{"compound": "CdGeS4Tl2", "space_group": "I-42m, no. 121", "method": "DFT-PBEsol", "hole mass (harmonic mean over directions) [m_e]": 0.626, "shear modulus (Hill average) [GPa]": 12.62, "Young's modulus (Hill average) [GPa]": 33.65, "elastic constant C11 [GPa]": 51.63, "elastic constant C12 [GPa]": 19.78}
{"compound": "ZrSnS4", "space_group": "P21/m", "method": "TASK", "hole mass (harmonic mean over directions) [m_e]": 1.095}